Simulation summary

crystal; space group; case; functional; limited electron m*_DOS (HSE06) [m_e]
MgAl₃Te₄I; R3m; carriers: electrons; derived from a calculation of masses (PBEsol's bands fitted to HSE06's, with spin-orbit coupling); 1.52
MgAlTe2Br; P3m1; -; derived from a calculation of masses (PBEsol's bands fitted to HSE06's, with spin-orbit coupling); 1.84
defect chalcopyrite zinc aluminum telluride; -; carriers: electrons; derived from a calculation of masses (PBEsol's bands fitted to HSE06's, with spin-orbit coupling); 0.42
LiSi₇S; P3̄m1; carriers: electrons; derived from a calculation of masses (PBEsol's bands fitted to HSE06's, without spin-orbit coupling); 1.08